Computed values

With r2SCAN, we obtain for PtPb2 (Pnnm) a magnetic moment of 0.0 μB per atom.

Calculations on NaAlSeCl2 (Ima2) with r2SCAN yield a volume of 27 A^3/atom.

Calculations on SrClF (I41md) with r2SCAN yield a magnetic moment of 0.0 μB per atom.

With PBE, we obtain for PbBa2 (No. 62) a theoretical density of 5.81 g/cm^3, an E_compound − E_competing phases of -66 meV/atom, a cohesive energy per atom of 2.79 eV atom⁻¹ and a total density of states (TDOS) at E_F of 0.02 per eV per atom.

Calculations on Mn4MgBaAs4 (No. 119) with r2SCAN yield a theoretical density of 5.01 g/cm^3 and a cohesive energy per atom of 3.59 eV atom⁻¹.

With PBE, we obtain for Li15Al2Si3 (R3m) a theoretical density of 1.32 g/cm^3, an E_compound − E_competing phases of 13 meV/atom, a cohesive energy per atom of 2.44 eV atom⁻¹ and a total density of states (TDOS) at E_F of 0.19 per eV per atom.

Calculations on Cs4CdAs2 (R-3m) with r2SCAN yield a magnetic moment of 0.0 μB per atom.

With G0W0 with the Wannier-Mott model (from r2SCAN), we obtain for GaCuLi2P2 (No. 115) an energy of the lowest-lying direct excitonic state at the G₀W₀+BSE level of 1.27 eV.

With r2SCAN, we obtain for TlLuF6 (P-6) a calculated band gap of 3.4 eV.

Calculations on HfHg2F6 (No. 12) with the learned potential PET-MAD, at its own relaxed structure and not DFT's yield a MLIP equilibrium volume V_0 of 18.00 A^3/atom, a formation energy from geometry optimization with a machine learning interatomic potential alone of -2.849 eV atom⁻¹ and a ΔE_hull from MLFF-only structural relaxation of 27 meV/atom.

Calculations on AuTe2Cl (No. 63) with r2SCAN+D4 yield a theoretical density of 7.52 g/cm^3, an E_compound − E_competing phases of -42 meV/atom and a total density of states (TDOS) at E_F of 0.06 per eV per atom.

With PBE, we obtain for cubic antiperovskite K3OI a formation energy per atom of -1.2 eV atom⁻¹.

With HSE06, we obtain for Sr2EuSnS4 (P4/mmm) a calculated smallest direct band-gap energy E_g,dir of 0.93 eV.

With r2SCAN+U, we obtain for Mn2VO4 (Pna21) a formation energy per atom of -2.2 eV atom⁻¹.

Calculations on RuNaTeO6 (No. 13) with r2SCAN+rVV10 yield a formation energy per atom of -1.3 eV atom⁻¹.

With r2SCANh, we obtain for NaMgAlN2 (P2/m) a calculated smallest direct band-gap energy E_g,dir of 3.33 eV, a theoretical density of 2.82 g/cm^3 and an E_compound − E_competing phases of 38 meV/atom.